Compound & Case & Method & Remark & Indium-115 isotropic HFC constant [MHz] & Anisotropic ¹¹⁵In hyperfine interaction constant b (A∥ = a + 2b) [MHz] \\
\hline
c-In₂O₃ & N_O–Hᵢ complex, charge +1, spin 1/2, about C1 symmetry, nucleus: In with 5 O at 2.14 to 2.32 Å and 1 N at 2.15 Å, 2.15 Å from the atom with the most spin & r2SCAN on HSE06 geometries & this charge is never the stable one; the isotropic part lacks core polarization & -201 & -3.38 \\